Computed values

- gas-phase dissociation TaCl5(thf)⁺ → TaCl4(thf) + Cl⁺, thf: tetrahydrofuran: ωB97M-V//ωB97X-D3(BJ) (remark: not checked against measurements) energy change on dissociation at 0 K 7.08 eV
- melt-quenched amorphous InGaZnO$_{4}$ (quench rate 3 K/ps), Zn atom (bonded to 4 O; 3.72 Å from the defect) at interstitial H (charge -1; as a hydroxyl; nearest metals Ga at 2.5 Å, Zn at 2.5 Å, In at 2.6 Å, In at 2.6 Å and Zn at 3.3 Å): HSE06 on r2SCAN geometries (remark: such values missed their lab check; a learned potential made the glass; it may ionize in a larger cell; metals trap two of the electrons, and in HSE06 such forms are almost never as stable as charge +1) ⁶⁷Zn quadrupole coupling C_Q (eQV_zz/h) 16.5 MHz
- the reaction MoO2Cl2(g) + 3 SiH4(g) → Mo(s) + SiCl2(g) + 2 SiO(g) + 6 H2(g): CCSD(T) with measured sublimation enthalpies ΔH(298 K) of reaction 1.80 eV
- Ga$_{2}$O$_{3}$ in the amorphous phase, Ga atom (neighbours O at 1.82, 1.85, 1.90, 1.92 and 2.25 Å; nearest metal Ga at 2.82 Å; 4.59 Å from the defect) at an O vacancy (charge +1; the missing O was bonded to 3 Ga; nearest metals Ga at 1.9 Å, Ga at 2.2 Å, Ga at 2.6 Å, Ga at 2.7 Å and Ga at 2.9 Å): r2SCAN (remark: a learned potential made the glass; this form is never the stable one in HSE06) integrated s spin density within the atom's PAW sphere 0.007 electrons, p-projected spin density integrated over the atomic PAW sphere 0.006 electrons, l = 2 spin population in the atom's PAW augmentation sphere 0.001 electrons
- In-Ga-Zn oxide (amorphous, 3:1:2 metal atomic ratio), In atom (bonded to 5 O; to 6 O without the defect; 2.10 Å from the defect) at an O vacancy (charge 0; the missing O was bonded to 3 In; nearest metals In at 1.8 Å, In at 1.8 Å, In at 2.1 Å, Ga at 3.6 Å and Zn at 3.7 Å): LAK on r2SCAN geometries (remark: such values missed their lab check, which had only other elements; a learned potential made the glass) quadrupole coupling constant C_Q of ¹¹⁵In -163 MHz
- single Li atom on free-standing ML 1T-PtS$_{2}$ with a top-bottom S vacancy pair at the shortest possible separation: r2SCAN+rVV10 (remark: this method missed its lab check; the empty opening is metastable) binding energy at the most stable site, relative to the free atom (positive = bound) 3.21 eV, energy at the top of the pass-through barrier, relative to the atom far from the sheet -1.68 eV, ΔE at the most stable site vs. bulk Li -1.59 eV, transition-state energy of through-layer migration, bulk lithium as reference -0.06 eV, energy of the lowest-energy site referenced to the adatom on the pristine sheet -0.98 eV, saddle-point energy for permeation through the sheet, relative to an adatom on the pristine sheet 0.55 eV
- vapor-phase HCl addition to MoO$_{2}$I$_{2}$ producing MoO(OH)ClI$_{2}$: ωB97X-D3(BJ) Hirshfeld charge of Mo in the first reactant 0.75 e, internuclear distance of the reacting H–Cl bond in the second reactant 1.28 angstrom, MBO(H–Cl) for the reacting bond in the second reactant 0.99
- a-Al$_{2}$O$_{3}$ with an OH site density of 7.2 sites/nm², reaction [C6H6N]* + MoOF4 → F* + [C6H6N]MoOF3 at a full inhibitor layer of aniline (bound by aniline + OH* → C6H6N* + H2O; 4.5 per nm²), 1.11 nm² cell: HSE06-D3(BJ)//r2SCAN+rVV10 (remark: not checked against measurements; one patch of a glass that a learned potential made; the slab has a lower form) reaction energy including product desorption, relative to the separated reactants -0.02 eV
- bare Cu(111), reaction Hf(OtBu)4 → Hf(OtBu)3* + OtBu* (Hf(OtBu)4 = tetrakis(tert-butoxo)hafnium) at a full inhibitor layer of acetylacetone (enol) (bound by Hacac → C5H7O2* + ½ H2; 2.7 per nm²), less one molecule per cell,, 1.48 nm² cell, gas at 10 Pa: transition-state theory on rev-vdW-DF2//r2SCAN+rVV10 (remark: not checked against measurements; a product has no bond to the surface, and might desorb; an unconfirmed saddle; includes a rearrangement of the surface; the inhibitors move aside, over an unknown barrier; with estimated vibrations) log₁₀ of the net reaction rate per surface site (s⁻¹) at 150 °C, side reactions ignored -4.6, log₁₀ of the net reaction rate per surface site (s⁻¹) at 250 °C, side reactions ignored -4.6, log₁₀ of the net reaction rate per surface site (s⁻¹) at 350 °C, side reactions ignored -4.5
- gaseous Ir(CH2CHCHCH2)Cp, 10 Pa in 100 Pa of N2: unimolecular rate theory on ωB97M-V//PBE0-D3(BJ) (remark: this method missed its lab check on main-group rates; the fastest channel needs a change of spin, so may be far slower) log10 of an upper bound on the total one-step unimolecular decomposition rate in s⁻¹ at 100 °C -40.9, log10 of an upper bound on the total one-step unimolecular decomposition rate in s⁻¹ at 200 °C -28.4, log10 of an upper bound on the total one-step unimolecular decomposition rate in s⁻¹ at 300 °C -20.1, log10 of an upper bound on the total one-step unimolecular decomposition rate in s⁻¹ at 400 °C -14.1, T(k$_{tot}$,upper = 0.01 s⁻¹) for one-step unimolecular decomposition 765 °C
- reaction Ta((CH3)3CN)(N(CH3)2)2* → Ta(N(CH3)2)2* + (CH3)3CN* on N-terminated ε-TaN(10-11): harmonic transition-state theory on r2SCAN+rVV10//rev-vdW-DF2 (remark: the same calculation in rev-vdW-DF2 missed its lab check on barriers; the saddle has no imaginary mode on a rigid slab) log10 k$_{f}$(200 °C) in s⁻¹ 0.7, log10 k$_{f}$(300 °C) in s⁻¹ 2.8, log10 k$_{f}$(400 °C) in s⁻¹ 4.2, log10 of the site-normalized backward rate constant in s⁻¹ at unit coverages, 300 °C 2.3
- HfCp2Cl2 adsorbed on α-cristobalite SiO2(101) with 2.4 OSiMe3 and 2.4 OH per nm², coverage 0.61 per nm², intact: ωB97M-V//r2SCAN+rVV10 (remark: not checked against measurements; distant slab atoms move, so it may depend on the cell's size; one of several forms of this termination) ΔE$_{ads}$ (negative means binding) -0.75 eV
- gas-phase reaction Y(NMe2)3 → Y(NMe2)2 + NMe2: a collision-limit estimate on ωB97M-V//PBE0-D3(BJ) (remark: not checked against measurements) upper-bound log10 k(p→∞) at 200 °C, with k in s⁻¹ -18.8, upper-bound log10 k(p→∞) at 300 °C, with k in s⁻¹ -12.1, upper-bound log10 k(p→∞) at 400 °C, with k in s⁻¹ -7.4
- product complex in the MoF$_{4}$ + SiH$_{3}$F abstraction channel of the gas-phase MoF$_{5}$ + SiH$_{3}$ reaction, triplet: ωB97X-D3(BJ) Mo-F internuclear distance for the bond broken in going from reactants to products 2.29 angstrom, bond order (Mayer) of the Mo–F bond broken on going from reactants to products 0.18, d(Si–F) for the bond formed by the reaction 1.65 angstrom, Mayer bond order of the Si–F bond formed in the reaction 0.84
- reaction POF$_{2}$(g) + e⁻ → POF(g) + F⁻(g): CCSD(T)//ωB97X-D3(BJ) (remark: not checked against measurements) thermochemical reaction threshold ΔE(0 K) -0.18 eV
- the reaction HCN* → CN* + H* on Hf/N-terminated HfN(100): r2SCAN+rVV10//rev-vdW-DF2 (remark: the same calculation in rev-vdW-DF2 missed its lab check; the program warned about an electronic state) activation energy from the adsorbed reactant 0.84 eV
- amorphous silicon oxyfluoride (SiOF) whose F atomic fraction is 7% (represented by Si$_{36}$F$_{8}$O$_{68}$), reaction Si-F + NH3 → Si-NH2 + HF of one molecule with one Si-F bond, at one 1.58 Å bond picked as typical, with the attacked Si bonded to F at 1.58, O at 1.60, O at 1.61 and O at 1.61 Å, and the leaving F to 1 Si: rev-vdW-DF2 on r2SCAN+rVV10 geometries (remark: the same calculation in r2SCAN+rVV10 missed its lab check on reaction energies; the glass is a bond-switching model) ΔE$_{r}$ (free gas + empty glass → reacted glass + free gaseous byproduct, < 0 if favorable) 0.71 eV
- amorphous HfO2 with 6.7 OH per nm², reaction O-H* + SiMe3(NHSiMe3) → O-SiMe3* + SiMe3(NH2) (SiMe3(NHSiMe3) = hexamethyldisilazane), 1.19 nm² cell, gas at 10 Pa: transition-state theory on r2SCAN+rVV10 (remark: this method missed its lab check on sticking probabilities; a lower path may exist; one patch of a glass that a learned potential made) log₁₀ of the net reaction rate per surface site (s⁻¹) at 150 °C, side reactions ignored -3.5, log₁₀ of the net reaction rate per surface site (s⁻¹) at 250 °C, side reactions ignored -3.5, log₁₀ of the net reaction rate per surface site (s⁻¹) at 350 °C, side reactions ignored -3.5, log₁₀ of the net reaction rate per surface site (s⁻¹) at 450 °C, side reactions ignored -3.5
- film of SiO$_{2}$ on (001) Si$_{0.75}$Ge$_{0.25}$ fully strained to Si, O atom (bonded to 2 Si at 1.65 to 1.66 Å with an angle of 149°; 4.1 Å from the defect's centre; 0.2 Å into the Si0.75Ge0.25 from the interface) at interstitial H (charge -1; 0.5 Å into the Si0.75Ge0.25 from the interface) in a stack: r2SCAN ΔSCF on HSE06 geometries (remark: atoms' shifts narrowly missed their lab check; one small model of the interface; the alloy is an ordered stand-in; includes this model's interface dipole) O 1s core-level shift with respect to the mean binding energy in the interior of a-SiO$_{2}$ without the defect -1.54 eV
- SiH3I adsorbed on Si-terminated NiSi2(111): detailed balance with unit sticking on r2SCAN+rVV10//rev-vdW-DF2 (remark: the same calculation in rev-vdW-DF2 missed its lab check on binding energies) log10 of the thermal desorption rate constant k$_{des}$ in s⁻¹ at 200 °C 12.0, log10 of the thermal desorption rate constant k$_{des}$ in s⁻¹ at 300 °C 12.5, log10 of the thermal desorption rate constant k$_{des}$ in s⁻¹ at 400 °C 12.9
- bare, unpassivated (110) RuAl, O atom (bonded to Mo) of intact adsorbed MoO2Cl2, coverage 1.00 per nm²: RPBE ΔSCF on r2SCAN+rVV10 geometries (remark: its lab check passed, but had no case like this; partly dissociated, with a bond stretched by over 18%; at best metastable, as a reacted form is lower) O 1s core-level binding energy (CLBE, Fermi-level reference, aligned to one measured peak) 530.03 eV
- decomposition of surface-bound CH$_{2}$OH to surface-bound CH$_{2}$ and OH on silicon-terminated Mo$_{5}$Si$_{3}$(110): optB88-vdW//rev-vdW-DF2 (remark: not checked against measurements) ΔE$_{rxn}$ (species adsorbed separately) -1.29 eV
- YB$_{2}$C$_{2}$ (P4/mbm, no. 127), r2SCAN structure: HSE06 + Boltzmann transport with a constant mean free path (remark: the same calculation in r2SCAN missed its lab check) apparent carrier concentration from the magnitude of the mean Hall coefficient at 295 K 2.31 ×10²² cm⁻³, Hall mobility at 295 K divided by the mean free path in nm 1.83 cm² V⁻¹ s⁻¹
- Cl-covered Si(001)-2×1, reaction H(g) + Cl* → HCl(g) (abstraction by a radical) at a surface Ge atom next to Ge, 2.36 nm² cell: HSE06-D3(BJ)//r2SCAN+rVV10 with a CCSD(T) cluster correction (remark: r2SCAN+rVV10 missed its lab check on barriers) E$_{a}$ from the adsorbed state 0.24 eV, transition state energy with respect to the isolated reactants 0.22 eV, reverse activation barrier measured from the adsorbed final state 1.39 eV, overall reaction barrier, maximum energy rise from any state to a subsequent state, including product desorption 0.26 eV